{"formula": "AlN:Sn (P63mc, [Sn] = 1.3×10²¹ cm⁻³, 2.78% of Al sites)", "case": "without spin-orbit coupling, periodic arrangement of neutral dopant atoms, undoped bulk r2SCAN cell dimensions", "xc": "LAK on r2SCAN geometries", "remark": "not checked against measurements", "theoretical mean energy of the minority-spin Sn s level in the gap (above the valence band edge) [eV]": 4.99, "theoretical bottom of the minority-spin Sn s level in the gap (above the valence band edge) [eV]": 4.79, "theoretical top of the minority-spin Sn s level in the gap (above the valence band edge) [eV]": 5.10, "filling of the minority-spin Sn s level in the gap [%]": 0.0, "share on Sn of the minority-spin Sn s level in the gap [%]": 32}